When an isolated pair of neutral Ag and Ba atoms (lowest electronic state found, classical scattering by the repulsive part of the potential, by centre-of-mass energy) is calculated with scalar-relativistic LDA (remark: not checked against measurements), the transport cross-section σtr at E = 100 eV is 5.35 Å², the transport cross-section σtr at E = 300 eV is 3.52 Å², the transport cross-section σtr at E = 1000 eV is 2.04 Å² and the transport cross-section σtr at E = 3000 eV is 1.10 Å².
When an O atom (bonded to 2 Ga and 1 Zn; 3.03 Å from the defect) at an O vacancy holding one H (charge -1; as H on metal; the missing O was bonded to 1 In, 1 Ga and 1 Zn; nearest metals In at 1.6 Å, Ga at 1.7 Å, Zn at 2.5 Å, Zn at 2.7 Å and Ga at 3.7 Å) in non-crystalline InGaZnO₄ is calculated with HSE06 on r²SCAN geometries (remark: such values missed their lab check; a learned potential made the glass; metals trap two of the electrons, and in HSE06 such forms are almost never as stable as charge +1), the ¹⁷O C_Q is 4.91 MHz.
We ran r²SCAN-D4//ωB97X-D3(BJ) on the gas-phase dissociation n-C3F7OCH3 → C2F5 + CH3OCF2 (parent molecule: heptafluoropropyl methyl ether) (remark: not checked against measurements) and found that its bond dissociation energy at 0 K is 3.57 eV.
When cobalt disilicide (CoSi₂) (space group Fm-3m) (CaF2 prototype, tensile axis ∥ [100], all other σij = 0) is calculated with DFT (PBEsol) (remark: the same calculation in r2SCAN missed its lab check; in r2SCAN an instability sets in before the peak), the ideal tensile strength σ_ideal at the first Cauchy stress maximum is 41.2 GPa.
When the gas-phase reaction [Hf(SH)4]2 → 2 Hf(SH)4 is calculated with a collision-limit estimate on PBE0-D3(BJ) (remark: not checked against measurements), the log10 k∞ (s⁻¹), upper bound, 200 °C is 4.9, the log10 k∞ (s⁻¹), upper bound, 300 °C is 7.7 and the log10 k∞ (s⁻¹), upper bound, 400 °C is 9.6.
When the gas-phase dissociative ionization e⁻ + ZnEt(nBu) → ZnEt⁺ + nBu + 2 e⁻ is calculated with ωB97M-V//ωB97X-D3(BJ) (remark: not checked against measurements), the thermochemical threshold Eth(0 K) is 9.86 eV.
When the reaction [C3H8N]* + Hf(NMe2)4 → NMe2* + [C3H8N]Hf(NMe2)3* (Hf(NMe2)4 = tetrakis(dimethylamido)hafnium) at a full inhibitor layer of trimethylamine (bound by NMe3 → C3H8N* + ½ H2; 3.4 per nm²) on clean W(110) surface (surface cell area 1.48 nm²) is calculated with r²SCAN+rVV10 (remark: not checked against measurements; a structure isn't fully relaxed; from a constrained structure, not a true saddle), the ETS − E(separated reactants) is 1.85 eV and the activation energy from the adsorbed state is 2.60 eV.
When an In atom (neighbours O at 2.11, 2.15, 2.17, 2.19 and 2.20 Å; H at 2.39 Å; nearest metal In at 3.28 Å; 2.39 Å from the defect) at interstitial H (charge 0; as H on metal; nearest metals Zn at 1.7 Å, In at 2.4 Å, Zn at 2.8 Å, In at 2.9 Å and Zn at 3.1 Å) in amorphous In-Zn mixed oxide with a molar In-to-Zn ratio of 1:2 is calculated with LAK on r²SCAN geometries (remark: a learned potential made the glass; the structure isn't a minimum in HSE06; this form is never the stable one in HSE06), the s-like net spin within the atom's PAW radius is -0.003 electrons, the np↑ − np↓ within the atomic PAW sphere is 0.000 electrons and the net spin of d character in the atom's projector augmented-wave sphere is 0.005 electrons.
When boron atoms inserted at random interstitial positions in titanium (Ti) (space group P6₃/mmc) (concentration of 6.2 per 100 host sites, no thermal vibrations, isotropic average) is calculated with PBEsol + Kubo-Greenwood (remark: not checked against measurements), the electrical resistivity in the T → 0 limit is 141 uOhm cm and the residual resistivity per unit defect concentration is 23 μΩ cm per % of sites.
We ran DFT (PBEsol) on the coincidence interface of Ru(0001) with TiN(001) (16:11 heterointerface supercell, azimuthal angle 4.3°, misfit strain of 3.1% and -0.2% accommodated in TiN) (remark: not checked against measurements; an idealized interface; its electronic or magnetic state is unsure) and found that its energy per unit area to cleave the Ru just behind its interfacial layer is 5.50 J/m².
When interstitial H in molybdenum (Mo) (space group Im-3m) is calculated with RPBE (remark: not checked against measurements), the formation energy relative to the most stable H site is 0.00 eV.
We ran scalar-relativistic r²SCAN on a pair of neutral Mg and Bi atoms in vacuum (minimum-energy electronic state among those found) and found that its highest occupied molecular orbital energy at a separation of 0.25 Å is -3.46 eV, its highest occupied molecular orbital energy at a separation of 0.3 Å is -2.90 eV, its highest occupied molecular orbital energy at a separation of 0.35 Å is -2.36 eV, its highest occupied molecular orbital energy at a separation of 0.4 Å is -2.18 eV, its highest occupied molecular orbital energy at a separation of 0.45 Å is -2.14 eV and its highest occupied molecular orbital energy at a separation of 0.5 Å is -2.14 eV.
We ran RPBE + defect scattering theory on interstitial C in vanadium disilicide (VSi₂) (space group P6₂22) (remark: not checked against measurements; only the initial slope, as a whole at.% may add far less) and found that its direction-averaged residual resistivity per atomic percent in the dilute limit is 53.8 μΩ cm per at.%.
When Si on Al's site next to a vacancy of N in wurtzite AlN (space group P63mc) (charge 0, atom: N with 1 Si at 1.85 Å and 3 Al at 1.91 to 1.93 Å, 1.8 Å from the defect) is calculated with HSE06 ΔSCF on r²SCAN geometries (remark: such values missed their lab check), the ΔEB(N 1s) relative to the perfect crystal is 0.27 eV.
When interstitial As in 2H-molybdenum disulfide (space group P6₃/mmc) (using elemental reference phases for the atomic chemical potentials) is calculated with rev-vdW-DF2 with HSE06 band edges (remark: a lower state may be missing; not checked against measurements), the formation energy with the Fermi level at midgap is 4.20 eV and the preferred defect charge q with the electron chemical potential at mid-gap is -1 e.
We ran RPBE + a wind-force scattering model on the exchange of a solute Si atom with a neighboring Ru vacancy in ruthenium (Ru) (space group P6₃/mmc) (migration path of 2.64 Å, initial-to-final site vector (0.33, 0.67, 0.5) in crystal coordinates) (remark: the same calculation in r2SCAN missed its lab check; its sign is often wrong in transition metals) and found that its wind effective valence times resistivity, K, with the current parallel to the atomic jump (negative sign for a wind force along the electron flow) is 95 uOhm cm.
We ran r²SCAN+rVV10 on rev-vdW-DF2 geometries on an ordered monolayer of the sulfonic acid C4H10O3S (R-SO3H → RSO3* + ½ H2, R = butyl) on bare Co(0001) (4.76 molecules per nm², 1 per cell) (remark: not checked against measurements) and found that its energy change per molecule on reaction of the gas with the uncoated surface (negative if energy is released) is -1.72 eV and its bare-surface work function Φ0 is 5.11 eV.
When an O atom (bonded to 1 Ga and 3 Zn; 3.26 Å from the defect) at an O vacancy (charge 0; the missing O was bonded to 1 In, 1 Ga and 2 Zn; nearest metals Ga at 1.7 Å, Zn at 1.9 Å, Zn at 2.0 Å, In at 2.9 Å and Ga at 3.2 Å) in amorphous indium gallium zinc oxide with an atomic ratio of In:Ga:Zn = 4:2:3 is calculated with LAK on r²SCAN geometries (remark: such values missed their lab check; a learned potential made the glass), the ¹⁷O C_Q is 2.31 MHz.
When hexagonal MoS₂ (2H, P63/mmc) with 6.25% P occupancy of the S site (2.3×10²¹ P atoms/cm³) (ordered uncharged dopants in a bulk layered crystal, r2SCAN+rVV10-optimized lattice of the undoped material, spin-orbit effects ignored) is calculated with TASK on r²SCAN+rVV10 geometries (remark: the same calculation in HSE06 missed its lab check), the optical effective mass m*_opt (undoped host, rigid bands, same hole concentration) is 0.937 m_0 and the bare plasma energy for the same number of holes in the rigid bands of the undoped host is 1.84 eV.
We ran r²SCAN + Boltzmann transport with a constant mean free path on pyrite-type palladium diantimonide (r2SCAN lattice parameters and atomic positions) (remark: not checked against measurements) and found that its transverse orbital magnetoresistance Δρ/ρ at Bλ = 100 T nm (averaged over three axes) is 3.7 %, its transverse orbital magnetoresistance Δρ/ρ at Bλ = 1000 T nm (averaged over three axes) is 120 %, its orbital Δρ/ρ (B ∥ I, three-axis average, Bℓ = 100 T nm) is 0.92 % and its orbital Δρ/ρ (B ∥ I, three-axis average, Bℓ = 1000 T nm) is 11 %.
When AlCl₃F* → AlCl₂F* + Cl* on the Al-terminated Al₃Ti(110) surface is calculated with rev-vdW-DF2 (remark: this method missed its lab check), the Ea from the adsorbed reactant is 0.00 eV.
When a surface Al atom (bonded to 2 O, and to 2 F of the adsorbate; 0.9 Å above the adsorbate-free surface's top heavy atom) beside the adsorbed product of the step MoF6 → MoF5* + F* on bare α-Al2O3(0001) (coverage 0.73 per nm²) is calculated with HSE06 ΔSCF on r²SCAN+rVV10 geometries (remark: its lab check passed, but had no case like this; the product may have lower forms), the Al 2p3/2 BE shift from the substrate signal is 0.27 eV.
When an unsupported (001) nanosheet comprising 6 cationic layers of t-HfO₂ (P42/nmc) (hkl in the 3.6 × 3.6 × 5.2 Å cell setting, 3 H₂O/25 Å² adsorbed on each face) is calculated with HSE06 on r²SCAN+rVV10 geometries (remark: not checked against measurements; the film left that phase as it relaxed, and what it became depends on the search), the surface excess energy per unit area relative to the parent crystal and gaseous H₂O at 0 K, averaged over both sides is -0.673 J/m² and the formation energy relative to monoclinic P21/c bulk and gas-phase H₂O at 0 K is -23.3 meV per cation.
When Fe on Sn's site in rutile SnO2 (space group P42/mnm) (charge +1, spin 3/2, about D2h symmetry, nucleus: O with 1 Fe at 1.93 Å and 2 Sn at 2.12 Å, 1.93 Å from the atom with the most spin, mean of 2 alike) is calculated with HSE06 hybrid DFT (remark: the ground state is unsure; the sign means little, as η is near 1), the ¹⁷O quadrupole coupling constant is 8.20 MHz and the asymmetry parameter of the electric-field-gradient (EFG) tensor is 0.92.